Sr2Zn5Sn3 (Ibam) by r2SCAN -> formation energy -0.39 eV atom⁻¹
Gd2Co3Ga9 (Cmcm) by r2SCAN -> formation energy -0.44 eV atom⁻¹
Ba2PtAu (Fm-3m) by r2SCAN -> formation energy -0.80 eV atom⁻¹
CaCu3 (R-3m) by r2SCAN -> formation energy -0.10 eV atom⁻¹
beta-titanium(IV) hydrogen phosphate by r2SCAN+rVV10 -> formation energy -2.35 eV atom⁻¹
Ca2Cu2Sn (Immm) by r2SCAN -> formation energy -0.39 eV atom⁻¹
Zr2Co3Al (P63/mmc) by r2SCAN -> formation energy -0.33 eV atom⁻¹
Nb3V3Sn2 (Pmm2) by r2SCAN -> formation energy -0.12 eV atom⁻¹
YAu4Sn2 (R-3m) by r2SCAN -> formation energy -0.40 eV atom⁻¹
Co2Fe3W(PO4)6 (R3) by r2SCAN+U -> formation energy -2.18 eV atom⁻¹
YNi2Rh3 (P6/mmm) by r2SCAN -> formation energy -0.36 eV atom⁻¹
CaZrIr4Si4 (P4/mmm) by r2SCAN -> formation energy -1.01 eV atom⁻¹